vacuum-separated HfO₂ (111) slab containing 6 cation planes and constructed from the non-centrosymmetric orthorhombic structure (space group Pca2_1), polar axis c, with 1 × (OH⁻ added on the positive face and H⁺ added on the negative face), doped with 2 Y for Hf and 1 O vacancy per 45 Å² cell, dopants in the outermost cation layer at the polarization's negative face; r2SCAN+rVV10 (remark: this method missed its lab check; includes a lasting rearrangement of the host); yttrium segregation energy with respect to the slab center (negative values favor segregation): -0.899 eV per Y
[TeO(C₃H₃O₄)₂(OH)₃]⁻(aq), octahedral, singlet, ligand bound by 2 carboxyl O, protonated at carboxyl O ×2; ligand, in any protonation state: malonate; ωB97M-V/SMD//B3LYP-D4 with no outer waters; q_IAO(Te): 2.76 e; mean intrinsic atomic orbital charge per malonate ligand: -0.58 e; average intrinsic atomic orbital (IAO) charge per OH ligand: -0.50 e; IAO atomic charge of the oxido ligand: -1.11 e; partial charge on the most positive H atom from intrinsic atomic orbital analysis: 0.434 e
one Si atom on free-standing pristine monolayer 1H-WSe2, at the transition state for passing through; HSE06-D3(BJ) on r2SCAN+rVV10 geometries (remark: bonds of the sheet break open; new bonds form within the sheet); calculated E_g at Γ (81-atom periodic sheet): 1.32 eV
MoO₂Cl₂ adsorbed on H-terminated diamond(111) (one H per surface C), coverage 1.14 per nm², intact; r2SCAN+rVV10 (remark: the gap nearly closes, so it's sensitive to the cell and method); distortion energy of the surface on adsorption: 0.00 eV; E(adsorbate in adsorbed geometry) − E(relaxed free adsorbate): 0.01 eV; ΔE_int of the deformed adsorbate and slab: -0.40 eV; nonlocal correlation contribution to the adsorption energy (dispersion): -0.29 eV; change in zero-point vibrational energy on adsorption: 0.00 eV; maximum adsorbate vibrational wavenumber (harmonic approximation): 1021 1/cm
amorphous oxide of In and Zn in the atomic ratio 2:1, O atom (bonded to 4 In at 2.13 to 2.41 Å) (the lower in coupling of 2 such), defect-free, quenched sample 7; r2SCAN (remark: such values missed their lab check; a learned potential made the glass); C_Q (e²qQ/h) of ¹⁷O: 1.14 MHz; η (EFG): 0.45
cubic Sc2O3 (Ia-3), N on O's site, net spin 1 μB at charge +2 and 0 μB at charge +1; DD-r2SCAN (remark: such values missed their lab check); emission linewidth at 0 K for electron capture by the +2 charge state: 0.67 eV; emission FWHM at 0 K for hole capture in charge state +1: 0.68 eV
RhCl₃* → RhCl₂* + Cl* on Rh(111) precovered with 7.9 NH/nm², 1.01 nm² cell; RPBE//rev-vdW-DF2 (remark: the layer rearranges into a higher form than its reference, and a lower one may exist); intrinsic activation energy of the surface step, from the adsorbed reactant: 0.42 eV; E_a,app (from the gas-phase reactant): -1.56 eV
reaction Ir(EtCp)(cod)* → Ir(EtCp)* + cod* on Ir(211) precovered with 7.7 O per nm², 1.82 nm² cell, cod: 1,5-cyclooctadiene; harmonic transition-state theory on optB88-vdW//rev-vdW-DF2 (remark: the same calculation in rev-vdW-DF2 missed its lab check on clean surfaces' barriers; may be too fast, as any rise to the separated fragments isn't counted); log10(k_f/s⁻¹) at 200 °C: 1.4; log10(k_f/s⁻¹) at 300 °C: 3.6; log10(k_f/s⁻¹) at 400 °C: 5.2
HfZrO4 (Pc), C on O's site next to Ti on Hf's site, polar orthorhombic phase, Hf and Zr in alternate (001) planes, charge -1, spin 1/2, on the O site with 2 Hf and 1 Zr at a mean 2.11 Å, about C1 symmetry, nucleus: O with 2 Zr at 2.03 to 2.15 Å and 1 Hf at 2.11 Å, 2.93 Å from the atom with the most spin; PBEsol on HSE06 geometries (remark: this charge is never the stable one); isotropic ¹⁷O hyperfine constant A_iso: -7.72 MHz; uniaxial hyperfine constant b of the oxygen-17 nucleus (A∥ = a + 2b): -2.93 MHz; ¹⁷O quadrupole coupling constant: 1.42 MHz; local spin population from Voronoi analysis: 0.019 electrons
gaseous V(NtBu)H3, name: (tert-butylimido)trihydridovanadium; CCSD(T)//ωB97X-D3(BJ) (remark: not checked against measurements); IP_vert: 10.39 eV; vertical electron affinity: 0.87 eV; AEA: 1.53 eV; vertical detachment energy of the anion: 1.88 eV
S substituting for Al at the coincidence interface of Al-terminated θ-CuAl2(001) with Ta-terminated WC-type TaN(0001), one solute atom per 1.08 nm², matched at 3:15 surface cells, rotated by 15°, TaN strained by 0.1% and -3.7%; RPBE (remark: the same calculation in r2SCAN missed its lab check; an idealized interface, with no sites tried inside the TaN; the conductor would break within itself first; the fracture surfaces are metastable); solute-induced change in the work of separation per solute atom in the Rice-Wang model, solute on the CuAl₂ side after fracture (negative = embrittling): -1.86 eV
splitting of surface-bound MoP(PF₃)₃ into surface-bound Mo(PF₃)₃ and one phosphorus adatom on the (001) face of beta-Mo₂N terminated by molybdenum and nitrogen; optB88-vdW//rev-vdW-DF2 (remark: this method puts whole depositions too far uphill); reaction energy at infinite separation of the adsorbed species: 0.08 eV